Calculations on an O atom (bonded to 2 In and 2 Zn at 1.92 to 2.21 Å) in amorphous InGaZnO4 of low density (5.24 g/cm³) (defect-free, quenched sample 2) with r2SCAN with semicore states (remark: such values missed their lab check; a learned potential made the glass) yield a quadrupole coupling C_Q of ¹⁷O of -1.85 MHz.